Calculated properties

We ran PET-MAD-S 1.6 (machine-learned potential) on tetragonal TiNbCN in I4̄m2, No. 119 and found that its V/N is 10.5 Å³ per atom. We ran TM on tetragonal Sr₃Al₂Se₆ in I4/mmm, No. 139 and found that its V/N is 26.5 Å³ per atom.